Task: estimate the DD-PBE0 on HSE06 geometries result for a nitrogen–copper defect pair (N_O–Cu_i) in monoclinic HfO2 (space group #14) (charge +1, spin 1/2, on the O site with 3 Hf at a mean 2.08 Å, about C1 symmetry, nucleus: O with 1 Cu at 1.94 Å and 3 Hf at 2.13 to 2.19 Å, 1.94 Å from the atom with the most spin).
Answer: ¹⁷O isotropic hyperfine coupling constant -23.9 MHz, anisotropic ¹⁷O hyperfine coupling constant b (A∥ = a + 2b) -11.6 MHz, nuclear quadrupole coupling constant of ¹⁷O -2.92 MHz and spin density integrated over the atom's Voronoi cell 0.061 electrons